{"formula": "SrLa2Al2Ge4", "sg": "P1", "case": "P1 order", "xc": "PBEsol", "near-Fermi-level density of states (DOS, window half-width ≈ 0.4 eV) [states/eV per atom]": 0.437, "energy per atom referenced to the Cm atomic arrangement [meV per atom]": -8.720}
{"formula": "Ga3 Si1 V2", "sg": "Fdd2, #43", "xc": "r²SCAN-L", "near-Fermi-level density of states (DOS, window half-width ≈ 0.4 eV) [states/eV per atom]": 0.669}